HSE06@PBE gives the (010) Cd$_2$ZnS$_2$Se surface in Imm2, #44 (4.1 Å thick film) a calculated smallest valence-to-conduction band gap at the same k-point of 2.737 eV.
GLLB-SC gives the (11-20) surface of InAl2P3 in P3m1 (4.0 Å film) a calculated smallest valence-to-conduction band gap at the same k-point of 3.703 eV.
LAK predicts that the (010) CaMgF$_4$ surface in Cmmm, #65 (14.3 Å thick film) has a calculated smallest valence-to-conduction band gap at the same k-point of 6.313 eV.
r²SCAN predicts that the (11-20) surface of KO3Br in R3m (12.1 Å film) has a calculated smallest valence-to-conduction band gap at the same k-point of 4.686 eV.